## Ru in P63/mmc, O-S pair (interstitial O and S on Ru's site), 96-site supercell
PBEsol on rescaled r2SCAN geometries results
remark: not checked against measurements; the interaction reaches far, so further shells and periodic images may matter; only an order of magnitude, with no vibrational entropy
log10 of the equilibrium association constant K = [XY]/([X][Y]) in dilute solution at 100 °C (pair and free-solute concentrations per host atom): 18.3
log10 of the equilibrium association constant K = [XY]/([X][Y]) in dilute solution at 400 °C (pair and free-solute concentrations per host atom): 10.3